wurtzite GaN [P63mc], F on N's site next to Sc on Ga's site, net spin 1 μB at charge +1 and 0 μB at charge 0
functional: DD-r2SCAN
remark: one charge is never the lowest (negative U); it has rearranged away from the named sites; such barriers missed their lab check, and real ones can be far lower
classical thermal barrier for electron capture from the 1D configuration-coordinate model, starting charge state +1: 0.00 eV
Eb (Marcus), electron capture, q = +1: 0.00 eV
Eb,p (classical, CC diagram, q = 0 before capture): 0.52 eV
Marcus barrier for hole capture in charge state 0: 0.58 eV

monoclinic hafnium dioxide [P21/c], Si-H pair (Si_Hf–H_i), total spin moment of 1 μB in the 0 charge state and 0 μB in the -1 charge state
functional: DFT-r2SCAN
remark: one charge is never the lowest (negative U); one vibration describes it poorly; such barriers missed their lab check, and real ones can be far lower
classical thermal barrier for electron capture from the 1D configuration-coordinate model, starting charge state 0: 0.04 eV